A two-dimensional (2D) nanosheet of Bi2Se3 (bilayer, parallel stacking, Se above subsurface Se) was studied in PET-OMat-S+D3(BJ) (machine-learned potential), where its interlayer binding energy of the bilayer equals 0.350 J/m².
A two-dimensional (2D) nanosheet of ZrS2 (parallel-stacked bilayer, S on top of S) was studied in PBE+D3(BJ), where its interlayer binding energy of the bilayer equals 0.269 J/m².